Calculated properties

With DFT-PBEsol, we obtain for Sr₂Ag in I4/mmm, #139 (remark: doubtful) a density of states within about 0.2 eV of the Fermi level of 0.937 states/eV per atom. Calculations on La₂Pd₂O₃N in Fmmm, #69 (lattice parameters set to La₂Ni₂O₃N values) with DFT-PBEsol yield a density of states within about 0.2 eV of the Fermi level of 0.212 states/eV per atom. Calculations on Pt₇Zn in Fm3̄m, #225 with BEEF-vdW (remark: doubtful) yield a density of states within about 0.2 eV of the Fermi level of 1.168 states/eV per atom. With DFT (r2SCAN), we obtain for LaZr2Ni in P4/mmm a density of states within about 0.2 eV of the Fermi level of 1.209 states/eV per atom, a mean Fermi velocity of 2.626 10⁵ m/s, a Drude plasma energy (mean over directions) of 3.960 eV, a Drude plasma energy (in the basal plane) of 3.884 eV, a Drude plasma energy (along c) of 4.108 eV and a resistivity times mean free path, ρλ (mean over directions) of 12.97 10⁻¹⁶ Ω m².